{"compound": "TiAlCoCu2", "space_group": "Cmcm", "method": "WC", "electronic density of states near the Fermi level (within about 0.4 eV) [states/eV per atom]": 0.433, "spin polarization P close to the Fermi level [%]": 11.00, "maximum local spin moment [μ_B]": 0.854}
{"compound": "Y10Ga3Bi3", "space_group": "P-62m", "system": "neutral Ar interstitial, 32-atom cell", "method": "PBEsol", "electronic density of states near the Fermi level (within about 0.4 eV) [states/eV per atom]": 0.779}
{"compound": "Ru-Rh-Al compound RuRhAl₁₂", "space_group": "Amm2", "system": "neutral nitrogen interstitial (Nᵢ), 28 atoms/cell", "method": "LDA", "electronic density of states near the Fermi level (within about 0.4 eV) [states/eV per atom]": 0.292}
{"compound": "V2CrRh5", "space_group": "Amm2", "method": "PBEsol", "remark": "not the ground state", "electronic density of states near the Fermi level (within about 0.4 eV) [states/eV per atom]": 0.944, "spin polarization P close to the Fermi level [%]": -4.23, "VRH shear modulus G [GPa]": 132.4, "E_VRH [GPa]": 339.0, "highest Gamma-point phonon wavenumber of the calculated cell [cm⁻¹]": 273.1, "enthalpy of mixing ΔH_mix from the Amm2 end members Cr₃Rh₅ and V₃Rh₅ [meV per atom]": -17.15}
{"compound": "W-Mo-Pd compound WMoPd₄", "space_group": "P4/mmm", "system": "tantalum dopant on a tungsten site (Ta_W), 1/9 substitution", "method": "HSE06", "electronic density of states near the Fermi level (within about 0.4 eV) [states/eV per atom]": 0.582}
{"compound": "nickel antimonide (Ni₆Sb)", "space_group": "P4/mmm", "method": "r²SCAN", "electronic density of states near the Fermi level (within about 0.4 eV) [states/eV per atom]": 0.985, "spin polarization P close to the Fermi level [%]": -58.51, "maximum local spin moment [μ_B]": 0.897}
{"compound": "titanium oxide (TiO)", "space_group": "P-62m", "system": "platinum dopant on a titanium site (Pt_Ti) (6-fold site), 1/18 substitution", "method": "r²SCAN", "electronic density of states near the Fermi level (within about 0.4 eV) [states/eV per atom]": 0.236}
{"compound": "Rh-Co compound Rh₄Co₅", "space_group": "I4/mmm", "method": "PBEsol", "electronic density of states near the Fermi level (within about 0.4 eV) [states/eV per atom]": 1.450, "spin polarization P close to the Fermi level [%]": -13.47, "maximum local spin moment [μ_B]": 1.620}